## Ga3P2As in P3m1, +0.75% uniaxial strain along [0001]
GFN1-xTB (tight binding) results
E_strain: 0.436 meV/atom
axial stress under uniaxial loading (tensile positive): 0.847 GPa

## FeIr intermetallic in R-3m, #166, -3% biaxial strain in the (0001) plane
PET-OMat-S (machine-learned potential) results
average volume per atom: 12.2 Å³/atom

## W7Nb in P-4m2, +1.6% uniaxial strain along [100], other dimensions held
LAK results
E_strain: 6.738 meV/atom
axial stress under uniaxial loading (tensile positive): 8.225 GPa

## HfO2 in Pa-3
hybrid DFT (HSE06) results
computed direct gap Eg,dir: 6.172 eV
observed: HfO2 (phase not stated): smallest direct gap = 5.9 eV

## vanadium nickel silicide VNiSi in F-43m, #216
DFT (PBEsol) results
average volume per atom: 13.3 Å³/atom

## MgNb3 in Pm-3n
PET-OMAD-S (machine-learned potential) results
average volume per atom: 17.7 Å³/atom

## titanium vanadium tin sulfide TiVSnS6, ultrathin sheet
DFT (r2SCAN) results
D(E) averaged from about 0.2 eV below to about 0.2 eV above EF: 0.425 states/eV per atom

## Sn4GeS5Se5 in P3m1, #156, -1.5% biaxial strain in the (0001) plane
PBE+D3(BJ) results
average volume per atom: 22.9 Å³/atom

## CsCl-type ScRu, -1.5% uniaxial strain along [110]
AM05+SOC results
D(E) averaged from about 0.2 eV below to about 0.2 eV above EF: 0.916 states/eV per atom
mean Fermi speed: 5.116 10⁵ m/s

## Cd3ZnSSe3 in Cm, +3% biaxial strain in the (001) plane, other dimensions held
Stillinger-Weber (force field) results
E_strain: 19.87 meV/atom
mean in-plane normal stress in the tension-positive convention: 3.930 GPa

## Ta2CN in Pmmm, #47
WC results
computed band gap: 0.00 eV

## lithium iron titanium oxide LiFeTiO4 in Imma, #74
PBE+U results
average volume per atom: 10.8 Å³/atom

## bismuth titanium iron oxide Bi2TiFeO6 in Amm2, #38
DFT (PBE) results
maximum local spin moment: 3.478 μB

## Ge2S3Se, sheet
DFT (PBE) results
remark: doubtful
electron affinity χ: 5.69 eV

## TaW2Mo2C5 in P3m1
PET-OMat-S (machine-learned potential) results
average volume per atom: 10.7 Å³/atom

## sodium indium germanide Na5InGe2 in P21/m, #11
DFT (PBEsol) results
shortest In nearest-neighbour distance: 2.523 Å
d_max from In to its first coordination shell: 2.542 Å